Simulation summary

* Li2TeI4Br2 (C2): r²SCAN+D3(BJ) formation energy from the elements -1.03 eV/atom
* Au8SF6 (R-3): r2SCAN meta-GGA formation energy from the elements -0.53 eV/atom
* TiNbSi2 (Pmc21): optB86b-vdW mean density of states in a window of roughly ±0.2 eV centred on EF 0.571 states/eV per atom
* Ruddlesden-Popper barium orthostannate, +1% [001] uniaxial strain, lateral dimensions fixed: r2SCAN meta-GGA theoretical band-gap energy 3.35 eV
* ordered RuGa0.5Al0.5 (P4/mmm): DFT (PBEsol) compression modulus 225 GPa
* In2SbAsS6 (Pmn21): B3LYP theoretical band-gap energy 2.42 eV
* Ba3Be3AsP2H3 (R3): PBE0 theoretical direct gap Eg,dir 3.338 eV
* In5Sb3Se3 (Pmm2): DFT-LDA theoretical band-gap energy 0.00 eV
* NbV3Ni8 (Immm): r2SCAN meta-GGA theoretical density 8.440 g/cm^3, mean nearest-neighbor separation 2.445 angstrom, cell length a 4.283 angstrom, lattice parameter b 7.661 angstrom, unit-cell parameter c 8.577 angstrom, Nb–neighbour distance averaged over the 10 closest atoms 2.537 angstrom
* KVBr6 (F-43m): DFT (PBEsol) atomic volume 32.0 Å³/atom
* CrZnSn2O6 (R3): HSE06 hybrid DFT total magnetic moment per atom 0.37 Bohr magnetons per atom
* Co4Ti3Mn (Im-3m): PBEsol+DMFT largest long-lived d-shell local moment in the paramagnetic state 3.481 Bohr magnetons, largest unscreened (instantaneous) d-shell local moment 3.655 Bohr magnetons